Nb5W4 (space group No. 139), (110) face, 13.7 Å thick by r2SCAN meta-GGA => mean distance to the nearest neighbour 2.745 Å, distance between the film's outermost nuclei 11.40 Å, shortest distance between two atoms 2.712 Å
tetragonal YOCl (space group P4/nmm), neutral Li interstitial, 24-atom cell, from the pure elements by r2SCAN meta-GGA => formation energy 2.54 eV
Co3Ti2Y (space group No. 123), (110) face, 4.2 Å thick by r2SCAN meta-GGA => density of states within about 0.2 eV of the Fermi level 0.967 states/eV per atom
Cs3ReO4 (space group I-42m), (100) surface, 13.4 Å film by MACE-MPA-0 (machine-learned potential) => surface energy 0.21 J/m2
LaRhGa (space group P63/mmc), (11-20) surface, 8.7 Å film by r2SCAN meta-GGA => density of states within about 0.2 eV of the Fermi level 0.699 states/eV per atom
MnWO4 (space group Cmcm) by r2SCAN+rVV10 (remark: not the ground state) => largest spin moment on one atom 4.353 μB [observed: MnWO4 (P2/c): ordered moment 4.42 μB (for Mn)]
CoRhZr4 (space group No. 97) by DFT (PBEsol) => density of states within about 0.4 eV of the Fermi level 1.247 states/eV per atom
F6Na2Th (space group No. 162), (11-20) face, 8.4 Å thick by HSE06 hybrid DFT => theoretical band gap 7.27 eV
Ag3O8PdSc3 (space group No. 12), Cd substitutional on Ag (CdAg) (site 2 of 2), 1 of 6 replaced by AK13 => net spin moment of the cell 1 μB, largest spin moment on one atom 0.285 μB
CaRh2Al2 (space group P4/nmm), neutral Rh vacancy (5-fold site), 30-atom cell, from the pure elements by SCAN (remark: doubtful: it includes the strain energy of another functional's geometry) => formation energy 2.45 eV
BeO (space group P63/m), (0001) surface, 8.3 Å film by DFT (PBEsol) => ionization potential 7.46 eV
FeIr2Ni8 (space group C2/m) by HISS => magnetic moment 1.10 μB/atom
Pd5Sn (space group No. 155) by TM => formation energy -0.40 eV/atom
Ga3LaPt (space group No. 107), (100) face, 6.5 Å thick by HSE06 hybrid DFT => density of states within about 0.2 eV of the Fermi level 0.500 states/eV per atom
CrO4Sn (space group No. 119), (100) face, 7.6 Å thick by BEEF-vdW => largest spin moment on one atom 1.996 μB
β-NOTa, Co substitutional on Ta (CoTa), 1 of 8 replaced by r2SCAN+rVV10 (remark: doubtful: it includes the strain energy of another functional's geometry) => substitution energy 8.30 eV
Bi2Se2Te (space group No. 8) by SevenNet-0+D3(BJ) (machine-learned potential) => formation energy -0.37 eV/atom [observed: Bi2Se2Te (R-3m): formation enthalpy -128 kJ/mol]
Mn4Rh4CoIr3Si4 (space group P-43m) by HSE06 hybrid DFT (remark: doubtful: it includes the strain energy of another functional's geometry) => energy of mixing from MnRhCoSi and MnRhIrSi in the F-43m structure -10.44 meV/atom
Rh5Sn (space group No. 65), neutral Rh vacancy (VRh) (site 3 of 3), supercell of 36 atoms by DFT (PBEsol) => density of states within about 0.4 eV of the Fermi level 1.199 states/eV per atom
Ca6OSn2 (space group No. 225) by r2SCAN meta-GGA => volume 26.4 Å³/atom
Ag3Ba2MgSn4 (space group No. 21), Al substitutional on Sn (AlSn) (site 1 of 3), 1 of 12 replaced by HSE12 => density of states within about 0.4 eV of the Fermi level 0.338 states/eV per atom
InSe3Y (space group No. 156) by rVV10 => hole mass (harmonic mean over directions) 0.481 m_e, shear modulus (Hill average) 15.74 GPa, Young's modulus (Hill average) 41.28 GPa, elastic constant C11 71.30 GPa, elastic constant C12 28.18 GPa
spinel ZnGa2O4 (space group Fd-3m), Rh substituting for Zn, 1 in 4 by r2SCAN+rVV10 => net spin moment of the cell 3 μB, largest spin moment on one atom 2.000 μB
GeMgP4SiZn (space group No. 82) by HSE06 hybrid DFT => theoretical band gap 2.12 eV